Formula, Method, Remark, Electron Schottky barrier [eV], Hole Schottky barrier [eV]
Al(111) (Fm-3m)/Ga2S3(010) (Cc) stack, r2SCAN+rVV10 with HSE06 band edges, this method failed a lab check: a barrier's change between two metals on one substrate, 0.843, 2.13